Simulation summary

Crystal & Space group & System & observed & Functional & Remark & Result \\
\hline
CsBe$_{2}$BO$_{3}$F$_{2}$ & R32, No. 155 & neutral point defect v$_{B}$, 36-atom cell, from the pure elements & - & rSCAN & doubtful: it includes the strain energy of another functional's geometry & E$_{form}$ 12.2 eV \\
double perovskite Ba$_{2}$ScTaO$_{6}$ & Fm$\bar{3}$m, No. 225 & - & - & PBEsol & - & mean high-frequency relative permittivity 5.033; orientationally averaged refractive index in the long-wavelength limit 2.243; optical birefringence (extraordinary minus ordinary) 0.000 \\
ZnTe & - & (110) slab, about 9 Å thick & - & revPBE+D3(BJ) & - & IP 5.2 eV \\
SrAuAs & Cmcm, No. 63 & point defect Sn$_{As}$, under +3% of biaxial strain in the (10-10) plane (on the ordered crystal's own axes), 1 in 8 & - & PBE+D3(BJ)-ATM & doubtful: it includes the strain energy of another functional's geometry & energy of substitution 0.5 eV \\
monoclinic CoGe & C2/m & (100) surface, 5.7 Å film & - & PBEsol & - & E$_{surf}$ 2.0 J/m2 \\
TiSb$_{2}$ (101) surface & I4/mcm, No. 140 & 6.5 Å film & - & r2SCAN & - & density of states within about 0.2 eV of the Fermi energy 0.500 states/eV per atom \\
Fe$_{2}$CoNiB$_{2}$ & Fmm2, No. 42 & - & - & PBEsol & - & lattice constant a 4.148 Å; b 6.930 Å; length of lattice vector c 7.131 Å; theoretical density 8.130 g/cc; mean nearest-neighbor separation 2.108 Å; minimum nearest-neighbour distance 2.074 Å \\
BN & Fmm2, No. 42 & two-dimensional crystal, 4 layers & BN (hexagonal, P63/mmc): band gap 5.9 eV (monolayer, 298 K, approximate value) & HSE06 & - & theoretical band gap 5.0 eV \\
ilmenite-type LiNbO3 & R-3 & - & LiNbO3 (R3c): longitudinal speed of sound 7.4 km/s, transverse speed of sound 3600 m/s (single crystal, quasi-shear wave, about 5 deg from Z axis in Y-Z plane), Debye temperature 571 K (from elastic constants, niobium-rich crystal); LiNbO3 (trigonal, R3c): Poisson's ratio 0.258 (single crystal, 293 K, Hill average of single-crystal constants, adiabatic, resonance) & PBEsol & - & elastic stiffness constant C$_{44}$ 21.64 GPa; Poisson's ratio from the Hill-averaged bulk and shear moduli 0.304; longitudinal sound velocity v$_{l}$ (polycrystalline) 5.642 km/s; isotropic aggregate V$_{S}$ 2.991 km/s; Debye temperature from elastic constants 447.3 K \\
GaAlAsSb & Pm, No. 6 & - & - & PBE & - & theoretical density 4.532 g/cc; mean nearest-neighbor separation 2.542 Å; lattice constant a 7.327 Å; b 4.238 Å; length of lattice vector c 7.337 Å; lattice parameter β (conventional cell) 109.3 degrees \\
BaCeO3 & Pnma & (001) surface, 6.2 Å film & - & PET-OMat-S (machine-learned potential) & - & E$_{surf}$ 0.7 J/m2 \\
Li$_{3}$In (110) surface & Fm$\bar{3}$m, No. 225 & 7.0 Å film & - & WC & doubtful & density of states within about 0.2 eV of the Fermi energy 0.436 states/eV per atom \\